[PET-OMat-S (machine-learned potential)] ordered CdS0.25Se0.75 (#6), -1.6% biaxial strain in the (001) plane: softest optical mode frequency at q = 0 (negative if unstable) = 34.20 1/cm